DFT results

At the r²SCAN on HSE06 geometries level, the V_O-La_Zr associate in ordered Hf0.5Zr0.5O2 (space group Pc, monoclinic) (polar orthorhombic phase, Hf and Zr in alternate (001) planes, charge 0, spin 1/2, on the O site with 1 Hf and 2 Zr at a mean 2.11 Å, about C1 symmetry, nucleus: O with 2 Hf at 2.05 to 2.13 Å and 1 Zr at 2.17 Å, 2.13 Å from the atom with the most spin) (remark: in a test radical the isotropic part was over 25% off the all-electron value) shows an isotropic ¹⁷O HFCC of -8.69 MHz and an electron–nuclear dipolar coupling constant T for ¹⁷O (A∥ = A_iso + 2T) of -1.95 MHz.